Calculated properties

rhombohedral MgZn₄S₄Te (R3m, #160) by PET-MAD-S 1.6 (machine-learned potential) -> B_0 64 GPa